DFT results

| crystal | case | functional | remark | distance from the attacked Ti to the leaving O [Å] | distance from the attacked Ti to the molecule's attacking H [Å] | distance from the molecule's attacking H to the transferred H [Å] | distance from the leaving O to the transferred H [Å] |
|---|---|---|---|---|---|---|---|
| SrTiO3 glass | reaction Ti-O + H2 → Ti-H + H-O of one molecule with one Ti-O bond, at one 1.99 Å bond picked as typical, with the attacked Ti bonded to 5 O, and the leaving O to 2 Ti and 2 Sr at angles of 86°, 97° and 101° to the bond, at the transition state | r2SCAN+rVV10 | a learned potential made the glass; other bonds change too; reducing the cations instead may be far more favourable | 3.29 | 2.25 | 0.85 | 1.38 |